Simulation summary

[r2SCAN meta-GGA] Ba2ZrNbO6 in R3: formation energy = -3.28 eV per atom